PET-OMAD-S (machine-learned potential) run on Ti6CuRhPt4 in I4/mmm finished: Hill shear modulus = 65.97 GPa, VRH-averaged elastic modulus E = 176.6 GPa, maximum zone-centre vibrational frequency of the computational cell = 294.5 cm^-1, excess enthalpy over a mechanical mixture of P4/mmm Ti₃RhPt₂ and P4/mmm Ti₃CuPt₂ = -8.997 meV per atom, VRH Poisson's ratio = 0.338, isotropic aggregate VP = 4.813 km s⁻¹
SCAN+rVV10 run on antimony tritelluride in No. 164, atomically thin sheet, 2L finished: cleavage energy = 0.28 J m⁻²
DFT-PBEsol run on La₂Ru₂Zn in No. 12, neutral native zinc interstitial (Znᵢ), 30-atom host supercell, chemical potentials taken from the elemental phases finished: E_f = 1.21 eV
PET-MAD-S 1.6 (machine-learned potential) run on KPbF2Br in Cmcm, (100) surface, 8.9 Å film finished: surface formation energy = 0.35 J m⁻²
r²SCAN+rVV10 run on Ga₂AlBAs₄ in No. 160 finished: calculated width of the largest electronic gap close to EF = 0.383 eV, calculated E_gap (HOMO-LUMO) = 0.383 eV
DFT-r2SCAN run on Rb2NaIrBr6 in P-3m1 finished: formation energy per atom = -1.45 eV/atom
DFT (LDA) run on Rb₂NaAsF₆ in No. 225, cadmium on the sodium site (CdNa), 1-in-4 replacement (remark: doubtful: it includes the strain energy of another functional's geometry) finished: ΔE_sub = 4.42 eV
r²SCAN+D3(BJ)-ATM run on Hf3S2SeTe3 in Cm, sheet, 1 layer finished: formation energy per atom = -1.30 eV/atom
r²SCAN+SOC run on Sc₄InGeC₂ in No. 187, neutral scandium antisite on the germanium site (ScGe), 32-site supercell finished: average DOS within approximately ±0.4 eV of the Fermi level = 0.469 states/eV per atom
WC run on TlCoF₆ in No. 148, germanium on the thallium site (GeTl), 1-in-4 replacement finished: average DOS within approximately ±0.4 eV of the Fermi level = 0.453 states/eV per atom, spin polarization around the Fermi energy = -85.24 %, total magnetization of the cell = 14.98 μ_B, largest atomic spin magnetic moment = 2.980 μ_B
PBEsol+DMFT run on YFeIrSi2 in I-4m2, (100) surface, 4.0 Å film finished: largest paramagnetic-state d-shell local moment at long times = 2.305 μ_B, max. d-shell μ_inst = 2.563 μ_B
DFT-HSE06 run on NiTi in P21/m finished: average DOS within approximately ±0.2 eV of the Fermi level = 0.292 states/eV per atom, average band velocity magnitude at EF = 4.086 10⁵ m/s